Task: estimate the r²SCAN result for Bi$_{3}$YO$_{6}$ (space group R-3).
Answer: static dielectric constant 35.8

Q: What does r²SCAN give for TaLi$_{5}$O$_{5}$ (space group C2/m)?
A: The static dielectric constant is 20.2.

Q: What does r²SCAN give for RhCuGeS$_{4}$ (space group Imma)?
A: The static dielectric constant is 15.6.

Task: estimate the r2SCAN and r2SCAN+rVV10 result for ordered Mg$_{0.5}$Hg$_{0.5}$Te (space group Pmn2$_{1}$).
Answer: static dielectric constant 12.7

Q: What does r²SCAN give for PrOBr (space group P4/nmm)?
A: The static dielectric constant is 12.6.

Q: What does r²SCAN give for NbBa$_{2}$Li$_{3}$N$_{4}$ (space group C2/c)?
A: The static dielectric constant is 18.2.

Q: What does r²SCAN give for ZnSe$_{2}$O$_{5}$ (space group Pbcn)?
A: The static dielectric constant is 11.3.

Task: estimate the r2SCAN and r2SCAN+rVV10 result for CdOHCl (space group P6$_{3}$mc).
Answer: static dielectric constant 7.8

Q: What does r²SCAN give for Y$_{5}$Lu$_{11}$O$_{24}$ (space group C2)?
A: The static dielectric constant is 12.8.

Q: What does r2SCAN and r2SCAN+rVV10 give for C$_{24}$H$_{20}$BCs (space group I-42m)?
A: The static dielectric constant is 2.9.

Q: What does r2SCAN and r2SCAN+rVV10 give for WTeSe (space group P-6m2)?
A: The static dielectric constant is 14.0.

In the lab, AlF3 (R-3c) shows a static permittivity of 6.
Task: estimate the r²SCAN result for AlF$_{3}$ (space group Im-3).
Answer: static dielectric constant 4.7